First-principles data

RPBE predicts that C14 Co<sub>2</sub>Ta [P6<sub>3</sub>/mmc, hexagonal] (spin-paired calculation) has a density of states N(E) averaged over approximately E<sub>F</sub> ± 0.4 eV of 1.443 states/eV per atom.

optB86b-vdW gives monoclinic CN<sub>5</sub>V<sub>6</sub> [P2/m, monoclinic] (+1% isotropic strain within the (001) plane) a density of states N(E) averaged over approximately E<sub>F</sub> ± 0.4 eV of 0.826 states/eV per atom.

PBEsol predicts that orthorhombic Co<sub>4</sub>Fe<sub>2</sub>MnNi<sub>5</sub> [Pmmm, orthorhombic] ([001] axis strained uniaxially by +3.6%) has a density of states N(E) averaged over approximately E<sub>F</sub> ± 0.4 eV of 1.052 states/eV per atom, a spin polarization ratio near the Fermi energy of -22.39 %, a largest single-site spin moment (m<sub>max</sub>) of 2.708 μ_B and a stress along the uniaxial loading direction (positive for tension) of 5.901 GPa.

LDA gives Ca3CrN3 [P63/m] (at 5 GPa) (remark: doubtful) a density of states N(E) averaged over approximately E<sub>F</sub> ± 0.4 eV of 0.513 states/eV per atom.

PBEsol predicts that orthorhombic CdNiO<sub>4</sub> [Imma, orthorhombic] (at 6 GPa) has a density of states N(E) averaged over approximately E<sub>F</sub> ± 0.4 eV of 0.257 states/eV per atom.

rev-vdW-DF2 gives trigonal MoSe<sub>4</sub>Te<sub>4</sub>Ti<sub>3</sub> [P3m1, trigonal] a density of states N(E) averaged over approximately E<sub>F</sub> ± 0.4 eV of 0.572 states/eV per atom.

r²SCAN+rVV10 predicts that Al4HfZrC5 [R3m] (-1% biaxial strain in the (0001) plane) has a density of states N(E) averaged over approximately E<sub>F</sub> ± 0.4 eV of 0.147 states/eV per atom.

PBE+D3(BJ) gives hexagonal Mo<sub>2</sub>Se<sub>8</sub>TiW [P-6m2, hexagonal] a density of states N(E) averaged over approximately E<sub>F</sub> ± 0.4 eV of 0.188 states/eV per atom.

PBEsol predicts that monoclinic HfN<sub>7</sub>V<sub>2</sub>Zr<sub>4</sub> [Cm, monoclinic] (+2% isotropic strain within the (001) plane) has a density of states N(E) averaged over approximately E<sub>F</sub> ± 0.4 eV of 0.448 states/eV per atom, an energy difference ΔE with respect to the unstrained lattice of 14.11 meV per atom and an average in-plane stress (tensile positive) of 10.08 GPa.

PBE gives cubic F<sub>7</sub>Li<sub>4</sub>Mn [F-43m, cubic] (remark: doubtful) a density of states N(E) averaged over approximately E<sub>F</sub> ± 0.4 eV of 0.222 states/eV per atom and a spin polarization ratio near the Fermi energy of 100 %.

revPBE predicts that Mo2 Re1 S8 W1 [Pmm2] (+3% strain applied along the [100] axis) has a density of states N(E) averaged over approximately E<sub>F</sub> ± 0.4 eV of 0.272 states/eV per atom.

LDA gives orthorhombic BiGe<sub>2</sub>In<sub>3</sub>Se<sub>8</sub> [C222, orthorhombic] a density of states N(E) averaged over approximately E<sub>F</sub> ± 0.4 eV of 0.283 states/eV per atom.